Calculated properties

At the PBEsol level, one layer of pseudomorphic Ru on Pt(111) (remark: the added element's arrangement is assumed) shows a work function Φ of 5.38 eV.
At the HISS level, the Te–Se complex (Te<sub>Si</sub>–Se<sub>Si</sub>) in diamond cubic Si (μ<sub>tot</sub>(q = +1) = 1 μB, μ<sub>tot</sub>(q = 0) = 0 μB) (remark: depends on the cell's size; such values missed their lab check) shows a luminescence band width at 0 K for capture of an electron by the defect with charge +1 of 0.03 eV and an emission FWHM at 0 K for hole capture in charge state 0 of 0.03 eV.